compound & symmetry & system & theory & remark & result \\
\hline
monoclinic HfO₂ & No. 14 & complex formed by O-site N and Hf-site Sr (NO–SrHf), charge +2, at a 3-fold site of O, C1 symmetry, local vibrational mode: the 2nd highest of 2 & r²SCAN & its lab check passed, but had no case like this & harmonic vibrational wavenumber 871 cm⁻¹; harmonic mode frequency ω (96-site supercell, Brillouin zone sampled at one point) 855 cm⁻¹; harmonic LVM frequency (defect nitrogen as ¹⁵N instead of ¹⁴N) 855 cm⁻¹ \\
Si(001)-(2×1) slab with the remaining surface sites passivated by hydrogen & - & band of the antisymmetric Si-H stretch of SiH3 bonded to Si (2 modes per cell) at the reacting site after the step Si2H6(g) → Si2H5* + H* (at the two atoms of one dimer (bare Si and bare Si)), slab model with a cell area of 2.4 nm² & r2SCAN+rVV10 & the product may have lower forms & intensity-weighted ⟨ν̃_harm⟩ 2215 cm⁻¹; 0→1 transition wavenumber (Morse oscillator estimate) 2139 cm⁻¹; harmonic frequency with H replaced by D 1600 cm⁻¹ \\
β-Si₃N₄ & - & complex formed by N-site C and Si-site C (CN–CSi), charge +2, C1 but nearly Cs symmetry, local vibrational mode: the 3rd highest of 3, shared by the defect's C and C, in a phonon gap & RPBE at r2SCAN's lattice & its lab check passed, but had no case like this; may lie within the host's longitudinal optical band & harmonic vibrational wavenumber 736 cm⁻¹ \\
SiO₂(101) (α-cristobalite, 4.9 NH₂/nm²) & - & gain peak (mostly the antisymmetric C-H stretch of CH3 bonded to C) in the infrared difference spectrum (after less before, reacting groups only, field normal to the surface, 20 cm-1 line width) of the step N-H* + Hf(NEtMe)4 → N-Hf(NEtMe)3* + HNEtMe, slab model with a cell area of 1.6 nm² & r2SCAN+rVV10 & such values missed their lab check in r2SCAN+rVV10; one of several forms of this termination; the product may have lower forms & ω_harm 3091 cm⁻¹ \\
zinc-blende AlAs & F-43m & interstitial H, charge +1, Cs but nearly C3v symmetry, local vibrational mode: the highest of 6, mainly a stretch of As-H & r²SCAN & rough, as the stretch pulls hard on its neighbours & harmonic vibrational wavenumber 2139 cm⁻¹; harmonic mode frequency ω (64-site supercell, Brillouin zone sampled at one point) 2096 cm⁻¹; harmonic vibrational frequency of the deuterated defect (H → D) 1519 cm⁻¹ \\
wurtzite GaN & - & N interstitial (Nᵢ), charge +2, C1 but nearly Cs symmetry, local vibrational mode: the highest of 3, mainly a stretch of N-N & r²SCAN & - & harmonic vibrational wavenumber 1780 cm⁻¹; harmonic LVM frequency (defect nitrogen as ¹⁵N instead of ¹⁴N) 1750 cm⁻¹; harmonic LVM frequency (¹⁵N instead of ¹⁴N on one atom 1.19 Å away from the defect nitrogen) 1750 cm⁻¹ \\
4H-SiC & No. 186 & complex formed by H in an interstitial position and N in an interstitial position (Hᵢ–Nᵢ), 4H polytype, charge 0, Cs symmetry, local vibrational mode: the highest of 8, mainly a stretch of C-H & RPBE at r2SCAN's lattice & - & harmonic vibrational wavenumber 2863 cm⁻¹ \\
monoclinic ZrO₂ & - & complex formed by O-site C and H in an interstitial position (C_O–Hᵢ), charge +3, at a 3-fold site of O, C1 symmetry, local vibrational mode: the 5th highest of 5, mainly a stretch of O-C & r²SCAN & its lab check passed, but had no case like this & harmonic vibrational wavenumber 869 cm⁻¹; harmonic vibrational frequency of the deuterated defect (H → D) 837 cm⁻¹; vibrational frequency in the harmonic approximation with the defect's C labelled as ¹³C rather than ¹²C 850 cm⁻¹; harmonic LVM frequency with one ¹⁶O located 1.46 Å from the defect C replaced by ¹⁸O 856 cm⁻¹ \\
gaseous MoO2H⁻ & - & triplet, anion of: hydridodioxomolybdenum & ωB97X-D3(BJ) & - & harmonic normal-mode frequency no. 1 of 6 counted from the lowest 140 cm⁻¹; harmonic normal-mode frequency no. 2 of 6 counted from the lowest 288 cm⁻¹; harmonic normal-mode frequency no. 3 of 6 counted from the lowest 622 cm⁻¹; harmonic normal-mode frequency no. 4 of 6 counted from the lowest 916 cm⁻¹; harmonic normal-mode frequency no. 5 of 6 counted from the lowest 968 cm⁻¹; harmonic normal-mode frequency no. 6 of 6 counted from the lowest 1679 cm⁻¹ \\
hydroxyl-covered (0001) face of alpha-Al₂O₃ with 15.3 bridged OH groups/nm² & - & band of the Al-O stretch of OH bonded to two Al (one mode per cell) at the reacting site after the step O-H* + MoCl5 → O-MoCl4* + HCl, slab model with a cell area of 1.4 nm² & PBEsol & such values missed their lab check in r2SCAN+rVV10; the product may have lower forms; less sure, as it couples to atoms that were held & ω_harm 695 cm⁻¹ \\
zircon-type HfSiO₄ & - & complex formed by Si-site Al and H in an interstitial position (Al_Si–Hᵢ), charge 0, C1 symmetry, local vibrational mode: the 2nd highest of 4, a bend or wag of H across its bond to O & r²SCAN & may lie within the host's longitudinal optical band & harmonic vibrational wavenumber 1166 cm⁻¹; harmonic LVM frequency with one ¹⁶O located 0.98 Å from the defect H replaced by ¹⁸O 1164 cm⁻¹ \\
AlN(101̄0) passivated with one NH₂ group on every outermost Al and one H atom on every outermost N & - & band of the rock of NH2 bonded to Al (mixed with the Al-N stretch of NH2 bonded to Al; 4 modes per cell) at the reacting site before the step N-H* + Hf(NMe2)4 → N-Hf(NMe2)3* + HNMe2, slab model with a cell area of 0.9 nm² & rev-vdW-DF2 & less sure, as it couples to atoms that were held & intensity-weighted ⟨ν̃_harm⟩ 724 cm⁻¹ \\